crystal	symmetry	system	functional	calculated bandgap including spin-orbit coupling (negative if the bands overlap) [eV]
Cs2CuSb	Cmcm	temperature: 600, doping: 20	r2SCAN's bands with HSE06's correction to the gap (with spin-orbit coupling)	1.83
kesterite-type Cu2ZnGeTe4	-	temperature: 300, doping: 20	DFT (r2SCAN)	0.03
RbCd4As3	P4/mmm	temperature: 300, doping: 20	r2SCAN's bands with HSE06's correction to the gap (with spin-orbit coupling)	0.57